Calculated properties

| Crystal | Space group | System | Functional | Remark | Result |
|---|---|---|---|---|---|
| (001) intermetallic Ba3CaMg surface | Cmcm | 6.2 Å slab | PBEsol | - | density of states within about 0.2 eV of the Fermi level 1.325 states/eV per atom |
| MgPtIn | - | (110) film, about 11 Å thick, with Ga for the outermost In | HSE06 | - | density of states within about 0.2 eV of the Fermi level 0.407 states/eV per atom |
| lanthanum platinum germanide (La3Pt2Ge4) | C2/m | (010) facet, 6.5 Å slab | HSE12s | - | density of states within about 0.2 eV of the Fermi level 0.499 states/eV per atom |
| (10-10) intermetallic Ti3Ru2Sn3 surface | P-62m | 6.3 Å slab | AM05 | - | density of states within about 0.2 eV of the Fermi level 0.882 states/eV per atom |
| Ti4PtZn | P4/mmm | (101) surface, 8.9 Å film | LDA | - | density of states within about 0.2 eV of the Fermi level 1.071 states/eV per atom |
| (11-20) Ta3TiC2Sn2 surface | P3m1 | 4.8 Å slab | HSEsol+SOC | - | density of states within about 0.2 eV of the Fermi level 0.244 states/eV per atom |
| barium cobalt silicide (BaCo2Si2) | - | film with its surfaces parallel to the (101) planes, around 11 Å in thickness, indices relative to the ordered structure's axes, outermost Si exchanged for Pb | r2SCAN | - | density of states within about 0.2 eV of the Fermi level 0.670 states/eV per atom |
| hafnium cobalt germanide (Hf2CoGe2) | P4/mbm | (100) facet, 9.3 Å slab | r2SCAN | - | density of states within about 0.2 eV of the Fermi level 0.377 states/eV per atom |
| (100) Hf3CSb surface | Cmcm | 7.0 Å slab | MS0 | - | density of states within about 0.2 eV of the Fermi level 0.668 states/eV per atom |
| (10-10) intermetallic YbPdPb surface | P-62m | 20.3 Å slab | HSE06 | doubtful | density of states within about 0.2 eV of the Fermi level 0.428 states/eV per atom |
| (010) intermetallic La3Pd2Sn4 surface | C2/m | 7.0 Å slab | vdW-DF-cx | - | density of states within about 0.2 eV of the Fermi level 0.966 states/eV per atom |
| intermetallic Sr2Cu | - | film with its surfaces parallel to the (110) planes, with a thickness of about 8 Å | HSE06 | - | density of states within about 0.2 eV of the Fermi level 0.778 states/eV per atom |
| NiCaCN | P4/nmm | - | PBEsol | - | density of states within about 0.2 eV of the Fermi level 0.306 states/eV per atom; shear modulus (Hill average) 82.43 GPa; Young's modulus (Hill average) 210.6 GPa; elastic constant C11 238.5 GPa; elastic constant C12 156.0 GPa; elastic constant C13 77.76 GPa |
| intermetallic La2PdAl2 | C2/m | - | PBEsol | - | density of states within about 0.2 eV of the Fermi level 0.772 states/eV per atom; shear modulus (Hill average) 22.10 GPa; Young's modulus (Hill average) 58.88 GPa; Poisson's ratio (Hill average) 0.332; longitudinal speed of sound in a polycrystal 3.744 km/s; transverse speed of sound in a polycrystal 1.877 km/s |
| Co | Fm-3m | (111) surface, 6.0 Å film | PBEsol+SOC | - | density of states within about 0.2 eV of the Fermi level 1.301 states/eV per atom; largest spin moment on one atom 1.734 μB; largest orbital moment on one atom, in size 0.080 μB |
| Ba4LaO5 | I4 | (100) surface, 8.5 Å film | HSE06 | - | density of states within about 0.2 eV of the Fermi level 0.181 states/eV per atom |
| lanthanum ruthenium germanide (LaRu2Ge2) | I4/mmm | (100) facet, 6.4 Å slab | r2SCAN+SOC | - | density of states within about 0.2 eV of the Fermi level 0.726 states/eV per atom |
| Hf2NbGa | P4/mmm | (110) surface, 7.3 Å film | HSE06 | - | density of states within about 0.2 eV of the Fermi level 0.801 states/eV per atom |
| (001) intermetallic FePt2 surface | I41/amd | 5.7 Å slab | LDA | - | density of states within about 0.2 eV of the Fermi level 1.113 states/eV per atom; largest spin moment on one atom 3.258 μB |
| strontium tin antimonide (Sr2SnSb2) | P4/mbm | (100) facet, 12.3 Å slab | r2SCAN+SOC | doubtful | density of states within about 0.2 eV of the Fermi level 0.217 states/eV per atom |
| MgY2Sc | - | (110) film, about 7 Å thick, with Cd for the outermost Mg | mBEEF | - | density of states within about 0.2 eV of the Fermi level 1.517 states/eV per atom |
| intermetallic Ca4PtAu | - | film with its surfaces parallel to the (101) planes, thickness ≈ 12 Å, indexed as {111} in the underlying cubic cell | r2SCAN | - | density of states within about 0.2 eV of the Fermi level 0.326 states/eV per atom |
| RhPt2Al4 | R-3m | - | TM | - | density of states within about 0.2 eV of the Fermi level 0.149 states/eV per atom |
| (110) intermetallic Ta4Ru5Zn surface | P4/mmm | 4.5 Å slab | PBEsol | doubtful | density of states within about 0.2 eV of the Fermi level 0.766 states/eV per atom |
| Ca2Rh | Fm-3m | (111) surface, 3.9 Å film | MS0 | - | density of states within about 0.2 eV of the Fermi level 0.752 states/eV per atom |
| molybdenum manganese arsenide (MoMnAs) | - | film with its surfaces parallel to the (110) planes, around 8 Å in thickness, indices relative to the ordered structure's axes, outermost Mn exchanged for Ti | PBEsol | - | density of states within about 0.2 eV of the Fermi level 0.729 states/eV per atom |
| (110) intermetallic GaSnBi surface | I4mm | 12.2 Å slab | WC | doubtful | density of states within about 0.2 eV of the Fermi level 0.430 states/eV per atom |
| lanthanum palladium germanide (La3PdGe3) | Imm2 | - | PBEsol | - | density of states within about 0.2 eV of the Fermi level 0.838 states/eV per atom; shear modulus (Hill average) 26.36 GPa; Young's modulus (Hill average) 70.37 GPa; Poisson's ratio (Hill average) 0.335; longitudinal speed of sound in a polycrystal 3.849 km/s; transverse speed of sound in a polycrystal 1.919 km/s |
| intermetallic Y2NiZn | - | film with its surfaces parallel to the (110) planes, thickness ≈ 10 Å, Sc substituted for the outermost Y | PBEsol | - | density of states within about 0.2 eV of the Fermi level 0.834 states/eV per atom |
| Zr4C3P | R-3m | - | r2SCAN | - | density of states within about 0.2 eV of the Fermi level 0.151 states/eV per atom |
| Pt2AgGa2 | P4/mbm | (101) surface, 10.5 Å film | HISS | - | density of states within about 0.2 eV of the Fermi level 0.264 states/eV per atom |
| Co4Ni3 | Immm | (100) surface, 6.1 Å film | vdW-DF-cx | - | density of states within about 0.2 eV of the Fermi level 1.181 states/eV per atom; spin polarisation near the Fermi level -69.08 %; largest spin moment on one atom 1.865 μB |